Computed values

| Crystal | Symmetry | Case | Theory | Bulk modulus B$_0$ [GPa] |
|---|---|---|---|---|
| Co10NiCu | P3m1 | - | MACE-MPA-0 (machine-learned potential) | 193 |
| thallium gallium telluride | No. 166 | - | PET-OMat-S (machine-learned potential) | 30 |
| Ta$_2$NbCN$_2$ | No. 6 | - | MACE-MPA-0 (machine-learned potential) | 271 |
| CaHgC$_2$O$_6$ | No. 148 | - | DFT-PBEsol | 83 |
| Al$_3$PAsSb | No. 156 | - | DFT (LDA) | 70 |
| ScAl$_2$ | No. 227 | on the lattice of ErAl2 | MACE-MPA-0 (machine-learned potential) | 60 |
| Sr$_4$Sb$_2$O | No. 139 | on the lattice of Sr4As2O | DFT-PBE | 63 |
| FePd$_6$Au | No. 123 | - | EAM (force field) | 189 |
| Li$_2$CuAlN$_2$ | No. 31 | - | PET-MAD-S 1.6 (machine-learned potential) | 122 |
| Pd2AuBi | Fm-3m | - | PET-OMAD-S (machine-learned potential) | 140 |
| GeSi3 | P3m1 | - | DFT-r2SCAN | 91 |
| Na$_2$SbNO$_6$ | No. 155 | - | PET-OMat-S+D3(BJ) (machine-learned potential) | 25 |